Calculated properties

Calculations on the (111) surface of LiCu2 (Fd-3m) with DFT-r2SCAN yield a surface energy of 1.20 J/m2.

With DFT-r2SCAN, we obtain for the (101) Ti₅TaC₅ surface (C2/m) a surface energy of 1.92 J/m2.

Calculations on the (101̄0) Zr₅Si₃B surface (P6₃/mcm) with DFT-r2SCAN yield a surface energy of 1.79 J/m2.

Calculations on the (0001) SrIn₂ surface (P6₃/mmc) with r²SCAN+rVV10 yield a surface energy of 0.86 J/m2.

With DFT-r2SCAN, we obtain for the (111̄) ordered Mg₀.₇₅Zn₀.₂₅O surface (Cm) a surface energy of 1.40 J/m2.

With r²SCAN+rVV10, we obtain for the (112̄0) HgGa₄As₄Se surface (R3m) a surface energy of 0.69 J/m2.

Calculations on the (120) surface of Sr15ZnCo8Nb8O48 (P1) (no spin) with r²SCAN+U yield a surface energy of 1.52 J/m2.

Calculations on the (011̄2) Mo₂O₃ surface (R3̄c) with r²SCAN+U+rVV10 yield a surface energy of 1.78 J/m2.

With DFT-r2SCAN, we obtain for the (111) Heusler ScPt₂Sn surface a surface energy of 1.03 J/m2.

Calculations on the (111) SrCuO₂ surface (Cmcm) with r²SCAN+U yield a surface energy of 0.83 J/m2.

With DFT-r2SCAN, we obtain for the (011) surface of Sc(NH3)Cl3 (P-1) a surface energy of 0.11 J/m2.

Calculations on the (202̄1) SbTe₂ surface (P3̄m1) with r²SCAN+rVV10 (remark: perhaps lowered by a distortion) yield a surface energy of 0.26 J/m2.

With r²SCAN+U, we obtain for the (010) surface of NiMnSc2O6 (P21/c) a surface energy of 1.73 J/m2.

Calculations on the (112̄8) CaYCuAs₂ surface (P6₃mc) with DFT-r2SCAN yield a surface energy of 1.09 J/m2.

With DFT-r2SCAN, we obtain for the (001) surface of CaMg15Te8S8 (C2) a surface energy of 0.66 J/m2.

With DFT-r2SCAN, we obtain for the (100) Pb₁₆Tm₇LuSb₈O₄₈ surface (C2) a surface energy of 0.84 J/m2.